Computed values

We ran PBE+D3(BJ) on rhombohedral PbCdS2 (10-10) [R-3m, #166] (film thickness 3.5 Å) and found that its E_vac − E_VBM is 4.30 eV.

When the (100) surface of IrAgSi2 [Pmn21] (7.1 Å film) is calculated with PBEsol, the N(E) within ~0.2 eV of EF is 0.271 states/eV per atom.